Computed values

## monoclinic BaLaBi2S6 (space group #14)
r2SCAN+rVV10 results
shortest S–S bond length: 2.12 Å
shortest Bi–S distance: 2.58 Å
shortest La–S distance: 2.91 Å
shortest Ba–S distance: 3.14 Å

## monoclinic MgPdZn3 (space group #11)
r2SCAN results
shortest Zn–Zn bond length: 2.48 Å
shortest Pd–Zn distance: 2.51 Å
shortest Mg–Pd distance: 2.76 Å

## triclinic AuTc(PO4)2 (space group #2)
r2SCAN results
shortest P–O distance: 1.52 Å
shortest Tc–O distance: 1.96 Å
shortest Au–O distance: 2.04 Å

## monoclinic Lu(NO3)(OH)2 (space group #4)
r2SCAN+rVV10 results
shortest H–O distance: 0.97 Å
shortest N–O distance: 1.21 Å
shortest Lu–O distance: 2.26 Å

## tetragonal BaSr4Cu2N4 (space group #130)
r2SCAN results
shortest Cu–N distance: 1.85 Å
shortest Sr–N distance: 2.55 Å
shortest Ba–N distance: 2.94 Å

## tetragonal V4CrNi (space group #123)
r2SCAN results
shortest V–Cr distance: 2.52 Å
shortest V–Ni distance: 2.53 Å

## rhombohedral TlPr(SeO4)2 (space group #148)
r2SCAN results
shortest Se–O distance: 1.62 Å
shortest Pr–O distance: 2.40 Å
shortest Tl–O distance: 3.15 Å

## triclinic VO2F (space group #1)
r2SCAN results
shortest V–O distance: 1.60 Å
shortest V–F distance: 1.84 Å

## monoclinic Tl4PaNp3O12 (space group #12)
r2SCAN results
shortest Np–O distance: 2.01 Å
shortest Pa–O distance: 2.14 Å
shortest Tl–O distance: 3.05 Å

## cubic Ba2LaIrO6 (space group #225)
r2SCAN results
shortest Ir–O distance: 1.96 Å
shortest La–O distance: 2.33 Å
shortest Ba–O distance: 3.04 Å

## orthorhombic Y5Si2Te2 (space group #64)
r2SCAN+rVV10 results
shortest Si–Si bond length: 2.90 Å
shortest Y–Si distance: 2.92 Å
shortest Y–Te distance: 3.12 Å

## monoclinic C11H11N5O7 (space group #9)
r2SCAN+rVV10 results
shortest H–N distance: 1.04 Å
shortest C–H distance: 1.08 Å
shortest O–N distance: 1.22 Å
shortest C–O distance: 1.24 Å
shortest C–N distance: 1.34 Å
shortest C–C bond length: 1.36 Å

## orthorhombic TaNbRhPt (space group #47)
r2SCAN results
shortest Nb–Rh distance: 2.82 Å
shortest Ta–Pt distance: 2.82 Å

## tetragonal BaAu2Br8 (space group #97)
r2SCAN+rVV10 results
shortest Au–Br distance: 2.45 Å
shortest Ba–Br distance: 3.30 Å

## monoclinic KZnInP2 (space group #12)
r2SCAN+rVV10 results
shortest Zn–P distance: 2.44 Å
shortest In–P distance: 2.53 Å
shortest K–P distance: 3.23 Å

## cubic Co3Sn7 (space group #229)
r2SCAN results
shortest Co–Sn distance: 2.69 Å

## monoclinic InSn3Bi (space group #11)
r2SCAN+rVV10 results
shortest Sn–Bi distance: 3.04 Å
shortest In–Sn distance: 3.11 Å
shortest Sn–Sn bond length: 3.16 Å

## trigonal LaScNi2Si2 (space group #164)
r2SCAN results
shortest Ni–Si distance: 2.40 Å
shortest Sc–Ni distance: 2.69 Å
shortest La–Si distance: 3.20 Å

## trigonal NbVCAs (space group #164)
r2SCAN results
shortest V–C distance: 2.11 Å
shortest Nb–C distance: 2.20 Å
shortest V–As distance: 2.54 Å

## rhombohedral BaCaTe2 (space group #166)
r2SCAN+rVV10 results
shortest Ca–Te distance: 3.23 Å
shortest Ba–Te distance: 3.46 Å

## orthorhombic MnPd2Zn (space group #47)
r2SCAN results
shortest Pd–Zn distance: 2.66 Å
shortest Mn–Pd distance: 2.68 Å

## rhombohedral K2Ni(CO3)2 (space group #166)
r2SCAN+U results
shortest C–O distance: 1.29 Å
shortest Ni–O distance: 2.09 Å
shortest K–O distance: 2.72 Å

## orthorhombic TaVMo2 (space group #51)
r2SCAN results
shortest V–Mo distance: 2.60 Å
shortest Ta–Mo distance: 2.74 Å

## monoclinic CaSbF5 (space group #15)
r2SCAN results
shortest Sb–F distance: 1.98 Å
shortest Ca–F distance: 2.17 Å